## orthorhombic Pb₂HgSSe₂ [Imm2]
r²SCAN results
remark: without LO-TO splitting
maximum zone-center phonon frequency (no LO-TO splitting): 175 cm^-1

## rhombohedral ordered In₀.₈Ga₀.₂P₀.₄Sb₀.₆ [R3m], at the lattice parameters of In₄GaAs₂Sb₃
GGA-PBEsol results
remark: without LO-TO splitting
maximum zone-center phonon frequency (no LO-TO splitting): 292 cm^-1

## trigonal rhodium cadmium antimonide Rh₃Cd₂Sb [P-3m1]
SevenNet-l3i5 (machine-learned potential) results
remark: without LO-TO splitting
maximum zone-center phonon frequency (no LO-TO splitting): 172 cm^-1

## tetragonal barium silver gallium sulfide BaAg₂GaS₄ [I-42m]
GGA-PBEsol results
remark: without LO-TO splitting
maximum zone-center phonon frequency (no LO-TO splitting): 339 cm^-1